1. Al–N(CH3)2 bond cleavage in Al(N(CH3)2)(Cp)* to give Al(Cp)* and N(CH3)2* on the Al/Sc-terminated (111) surface of Al3Sc: rev-vdW-DF2 aluminum-nitrogen distance in the activated complex (bond being broken) 3.00 angstrom, modulus of the imaginary harmonic frequency of the transition structure on a rigid slab 92 1/cm, zero-point energy correction to the forward activation energy -0.06 eV
2. the reaction AlH2(iPr-amd)* → AlH2* + iPr-amd* on Al-terminated θ-CuAl2(001), iPr-amd: N,N'-diisopropylacetamidinate: rev-vdW-DF2 (remark: the barrier may be too low, as DFT didn't follow the whole path; DFT didn't follow the whole path) aluminum-nitrogen distance in the activated complex (bond being broken) 2.60 angstrom, modulus of the imaginary harmonic frequency of the transition structure on a rigid slab 63 1/cm, zero-point energy correction to the forward activation energy 0.02 eV
3. reaction Al(N(CH3)2)* → Al* + N(CH3)2* on Al/Ni-terminated NiAl(110) precovered with 6.4 O per nm², cell cross-section 0.94 nm^2: rev-vdW-DF2 (remark: the surface itself rearranges; the search may have missed a lower arrangement of the layer) aluminum-nitrogen distance in the activated complex (bond being broken) 3.04 angstrom, modulus of the imaginary harmonic frequency of the transition structure on a rigid slab 65 1/cm, Bader charge on the adsorbate in the transition state (net) 0.72 e, zero-point energy correction to the forward activation energy -0.03 eV